First-principles data

| Compound | Space group | Functional | Result | experiment |
|---|---|---|---|---|
| cubic TiRhP | F-43m, cubic | HSE06 hybrid DFT | calculated lowest direct bandgap 2.77 eV | - |
| tetragonal MgSO4 | I-42m, tetragonal | HSE06 hybrid DFT | calculated lowest direct bandgap 7.88 eV; volumetric mass density 2.81 g/cm³ | MgSO4 (orthorhombic): density = 2.908 g/cm³ (calculated from unit cell, X-ray) |